(012) twin in NiSi (MnP prototype) by RPBE (remark: not checked against measurements) => grain boundary energy per unit area 0.812 J m⁻²
the Σ3 (11 11 -4)/(1 1 16)[1-10] asymmetric tilt grain boundary in bcc W by PBEsol (remark: the same calculation in r2SCAN missed its lab check) => grain boundary energy per unit area 1.803 J m⁻²
Σ31 (651)[-111] symmetric tilt grain boundary in fcc Ir by RPBE (remark: the same calculation in r2SCAN missed its lab check) => grain boundary energy per unit area 1.634 J m⁻²
the asymmetric 25.9° tilt grain boundary about [111], (-9 16 -7)/(-1 1 0) in fcc Rh by r²SCAN (remark: not checked against measurements) => grain boundary energy per unit area 1.64 J m⁻²